Computed values

Q: What does r2SCAN+rVV10//rev-vdW-DF2 give for RuH₂(PF₃)₄* + H* → RuH(PF₃)₄* + H₂* on Al-terminated RuAl(100) with a H precoverage of 13.6 per nm² (simulation cell of 1.61 nm² in the surface plane) (remark: the same calculation in rev-vdW-DF2 missed its lab check on clean surfaces' barriers; the clean surface's value is doubtful; the clean surface's cell may differ in width)?
A: The transition-state destabilization relative to the clean surface, both energies referenced to the gas (positive = less stable) is -0.62 eV.

Q: What does r2SCAN+rVV10 give for Sb_4 on clean Si(100)-p(2×2) with buckled dimers (non-reacted adsorption configuration) (remark: this method missed its lab check)?
A: The total energy difference, heaped or upright configuration minus flat-lying configuration is 0.75 eV.

Task: estimate the harmonic transition-state theory on rev-vdW-DF2 result for the reaction Cu(hfac)(cod)* → Cu(cyclo[CCH2CH2CHCHCH2CH2CH])(hfac)* + H* on Al-terminated θ-CuAl2(001) (cod: 1,5-cyclooctadiene, hfac: hexafluoroacetylacetonate) (remark: this method missed its lab check on barriers; the surface itself rearranges; a lower path, on which other bonds change too, may exist; it probably has a faster way to split).
Answer: log10(k_rev/s⁻¹) at 300 °C, per site at unit coverages -2.1

Q: What does ωB97X-D3(BJ) give for gaseous Re(HCOO)Cl4?
A: The permanent dipole moment is 1.98 D.

Q: What does HSE06//r2SCAN+rVV10 give for the removal of one surface atom as GaH(g) on initially unpassivated GaAs(110) with hydrogen adsorbed to an areal density of 1.5 atoms/nm² (lateral cell area of 1.35 nm²) (remark: not checked against measurements; an upper bound)?
A: The ΔE_removal at the most favorable site found, with any ligands drawn from the surface is 3.42 eV.

Q: What does rev-vdW-DF2 give for transfer of H from adsorbed Mo(N(CH₃)₂)4 to the surface, giving Mo(CH₃NCH₂)(N(CH₃)₂)3* and H*, on Mo(110) carrying 5.7 CH₃ per nm² (simulation cell of 1.75 nm² in the surface plane) (remark: this method missed its lab check on clean surfaces' barriers; any barrier to entering the layer is left out)?
A: The transition-state energy relative to the gas-phase reactant is -0.35 eV.

Task: estimate the DFT-r2SCAN result for a single He atom inserted into amorphous Ta₃₆Si₁₄N₅₀ (in one cell, at the most stable site, with nearby atoms N 2.48, N 2.52, N 2.54, N 2.55, N 2.57, N 2.59, Si 2.66, Ta 2.68, Ta 2.77, N 2.80, Ta 2.93, Ta 3.16, Ta 3.18, Ta 3.22 Å away) (remark: a learned potential made the glass).
Answer: wavenumber of the lowest of three localised helium modes in a rigid host 307 1/cm, median of the three helium vibration frequencies in the frozen-host approximation 393 1/cm and He vibrational frequency (frozen host, highest of three modes) 431 1/cm

Q: What does RPBE at r2SCAN's lattice give for a nitrogen self-interstitial neighboring a boron dopant on an aluminum site (Nᵢ–B_Al) in AlN (charge -1, Cs symmetry, local vibrational mode: the highest of 3, shared by the defect's N and B)?
A: The harmonic vibrational frequency is 1174 1/cm.

Q: What does DFT-r2SCAN give for an O atom (bonded to 3 Ga; 2.86 Å from the defect) at an O vacancy (charge +2; the missing O was bonded to 3 Ga; nearest metals Ga at 1.9 Å, Ga at 2.1 Å, Ga at 2.4 Å, Ga at 3.1 Å and In at 3.3 Å) in amorphous In-Ga-O with In:Ga = 1:2 (remark: such values missed their lab check; a learned potential made the glass)?
A: The ¹⁷O quadrupolar coupling constant C_Q is 5.88 MHz and the quadrupolar asymmetry parameter ηQ is 0.38.

Task: estimate the transition-state theory on HSE06-D3(BJ)//r2SCAN+rVV10 result for the reaction O-SiH2(NHtBu)* + H2O → O-SiH2(OH)* + tBuNH2 (co-reactant's ligand exchange; following O-H* + SiH2(NHtBu)2 → O-SiH2(NHtBu)* + tBuNH2; the grafted Si is bonded to one O of the surface) on hydroxylated α-Al2O3(0001), with 15.3 bridging OH per nm² (1.37 nm² cell) (remark: r2SCAN+rVV10 missed its lab check on barriers).
Answer: log10 of the first-order rate constant in s⁻¹ for barrier crossing from the adsorbed state at 300 °C 2.3 and log10 of the first-order rate constant in s⁻¹ for barrier crossing from the adsorbed state at 400 °C 3.7

Q: What does RPBE//r2SCAN+rVV10 give for the reaction H* + H* → H2(g) (recombinative desorption) at two bonded surface atoms (Ga-H and N-H) on biaxially strained GaN(101̄0) (−1.5% in plane, otherwise clean) (1.28 nm² slab cell) (remark: not checked against measurements)?
A: The energy change of reaction, final state = separated products is 1.60 eV, the ΔE_rxn (adsorbed products, before desorption) is 1.65 eV and the desorption energy of the gaseous product is -0.05 eV.

Q: What does DD-PBE0 on HSE06 geometries give for an oxygen vacancy neighboring a niobium dopant on a zirconium site (V_O–Nb_Zr) in monoclinic ZrO₂ (charge -1, spin 1, on the O site with 4 Zr at a mean 2.21 Å, about C1 symmetry, nucleus: O with 2 Zr at 2.01 to 2.09 Å and 1 Nb at 2.14 Å, 2.14 Å from the atom with the most spin)?
A: The isotropic ¹⁷O hyperfine constant A_iso is 2.45 MHz, the ¹⁷O anisotropic hfi parameter (A∥ − a)/2 is -1.50 MHz, the eQV_zz/h at the ¹⁷O nucleus is -1.35 MHz and the spin density integrated over the atom's Voronoi cell is 0.071 electrons.

Q: What does rev-vdW-DF2 give for a SiF₄ adsorbate on Si-terminated NbSi₂(101̄2) bearing 5.2 Cl atoms nm⁻² (simulation cell of 1.53 nm² in the surface plane)?
A: The net Bader charge of the adsorbate is -0.04 e, the Δφ on adsorption is 0.04 eV and the largest harmonic frequency of the adsorbed species is 985 1/cm.

Task: estimate the rev-vdW-DF2//r2SCAN+rVV10 result for the etch step (*N)(*O)2Si(NH2) + H2O(g) → (*N)(*O)2Si(OH) + NH3(g) (H2O replacing NH2) on amorphous Si2N2O with 1.7 NH2, 3.4 OH and 3.4 NH per nm² (at the Si that starts bonded to O at 1.63, O at 1.64, N at 1.71 and N at 1.72 Å, whose 1.71 Å bond breaks, 1.18 nm² cell) (remark: not checked against measurements; its edge-sharing tetrahedra may be unusually reactive; one patch of a glass that a learned potential made; one site of one small amorphous model; the surface is metastable, as it has a lower form).
Answer: reaction energy ΔEr (free reactants → free products) -0.34 eV, E(adsorbed products) − E(separated reactants) -0.87 eV and desorption energy of the gas-phase product 0.54 eV

Q: What does transition-state theory on r2SCAN+rVV10 give for the ligand transfer F* + SiCl3(CH3) → Cl* + SiFCl2(CH3), which hands Cl to a top Sc atom (originally bonded to 5 F) on ScF₃(100) surface at its five-coordinated site (lateral cell area of 1.62 nm²) (remark: this method missed its lab check on barriers; the barrier may be largely the molecule's release from another site)?
A: The log10(rate/s⁻¹) per free site, from the gas at 1 Torr and 250 °C is 4.4, the log10(rate/s⁻¹) per free site, from the gas at 1 Torr and 350 °C is 3.7, the log10 of the first-order rate constant in s⁻¹ for reaction of the adsorbed reactant at 150 °C is 8.4, the log10 of the first-order rate constant in s⁻¹ for reaction of the adsorbed reactant at 250 °C is 9.1 and the log10 of the first-order rate constant in s⁻¹ for reaction of the adsorbed reactant at 350 °C is 9.5.

Task: estimate the DFT-r2SCAN result for Zn on Cu sites at the coincidence-matched interface of TiN(001) with Al-terminated θ-CuAl₂(001) (most stable solute position, Γ = 1/0.72 atoms/nm², 1:4 interface supercell, twisted by 0°, TiN lattice strained 0.3% and 0.3%) (remark: an idealized interface, with no sites tried inside the TiN).
Answer: shortest Zn-Cu distance from the solute 2.46 Å, shortest Zn-Al distance from the solute 2.51 Å, shortest Zn-Ti distance from the solute 3.35 Å and Voronoi atomic volume of segregated Zn 13.8 Å^3

Q: What does DFT-HSE06 give for Mg on B's site next to O on N's site in h-BN (P63/mmc) (at the measured lattice, charge -1, spin 1/2, about Cs symmetry, nucleus: Mg with 3 N at 1.92 to 2.29 Å and 1 O at 2.01 Å, part of the defect, 2.39 Å from the atom with the most spin) (remark: the isotropic part lacks core polarization)?
A: The isotropic HFCC of magnesium-25 is -49.9 MHz and the b(²⁵Mg) = (A∥ − a)/2 is -3.99 MHz.

Task: estimate the LAK on r2SCAN geometries result for MgZnO2 (Pmc21) with Al on 6.25% of the Zn sites (1.3×10²¹ cm⁻³) (ordered alloy, periodic array of neutral dopants, at the undoped r2SCAN lattice, no spin-orbit coupling) (remark: not checked against measurements).
Answer: electron–dopant scattering potential (rms matrix element × cell volume) for states 0.74 Å⁻¹ apart and 1.26 eV from the band edge 15 eV Å³

Task: estimate the DFT-HSE06 result for Hf_In near the a-HfO₂/a-In₃GaZn₂O₈ interface (3.1 Å into the amorphous In3GaZn2O8 from interface 1, at a site bonded to 5 O, Fermi level at the VBM of amorphous In3GaZn2O8, against hcp Hf and tetragonal In) (remark: one site in one model; a hybrid's energy for a metal is a doubtful reference; not checked against measurements).
Answer: formation energy (q = +1) -7.48 eV

Q: What does r2SCAN with HSE06 band edges give for a rhenium dopant on a copper site (Re_Cu) in cubic Cu₂O (Pn3̄m) (remark: spin-orbit coupling matters here, and is left out; less sure for a partly filled d or f shell)?
A: The charge-state transition level (+1/0) referenced to the VBM is 1.23 eV, the donor ionization energy (+1/0) is 0.80 eV, the acceptor ionization energy (0/-1) is 1.67 eV and the charge-state transition level (0/-1) under the CBM is 0.37 eV.

Q: What does ωB97M-V//r2SCAN+rVV10 give for the reaction Hf* + 4 F* + 4 CH3OH(g) → Hf vacancy + Hf(OCH3)4(g) + 4 HF(g) at a top Hf atom (originally bonded to 6 F; already out on the surface, 6.3 Å from its lattice site) on fluorinated monoclinic HfO2(-111), with 18.3 F per nm² (in a rebuilt form of the surface, 1.31 nm² cell) (remark: r2SCAN+rVV10 missed its lab check on which materials etch; the surface has many rebuilt forms, and lower ones may exist; the surface is metastable, as it has a lower form)?
A: The energy of the overall reaction per atom removed is 4.37 eV.

Task: estimate the HSE06 ΔSCF result for an O atom (bonded to 3 Zr at 1.94 to 2.27 Å; 2.5 Å from the defect's centre; 3.4 Å into the amorphous ZrO2 from the SiO2/ZrO2 interface nearest the channel's lower face) at interstitial O (charge -2; 3.2 Å into the amorphous ZrO2 from the SiO2/ZrO2 interface nearest the channel's lower face) in a stack of ZrO₂-on-SiO₂ dielectric stack on the (001) surface of silicon (remark: atoms' shifts narrowly missed their lab check; one small model of the interface; includes a wider rearrangement of the stack).
Answer: ΔBE (O 1s, same atom, with defect minus without) -0.57 eV

Q: What does DFT (LDA) give for In-substituted polar orthorhombic HfO₂ with In on 6.25% of cation sites and 1.56% of the O sites vacant to compensate it (in-plane lattice fixed to the polar phase's (001) plane at +2% biaxial strain, most stable orientation of this phase, one Hf₃₀In₂O₆₃ special quasirandom structure) (remark: not checked against measurements)?
A: The smallest of the three pseudocubic lattice parameters is 4.924 Å, the pseudocubic lattice parameter bpc, with apc ≤ bpc ≤ cpc is 5.087 Å and the longest pseudocubic axis is 5.287 Å.

Task: estimate the harmonic transition-state theory on RPBE//rev-vdW-DF2 result for the dissociation step O₂(a) → 2 O(a) over Ir(211) with an adlayer of 1.8 CH₂CHCH₂ per nm² (simulation cell of 1.09 nm² in the surface plane) (remark: any barrier to entering the layer is left out; no saddle was found on the path).
Answer: log10(sr) at 300 °C, with sr the reactive sticking coefficient without blocking by the layer 0.0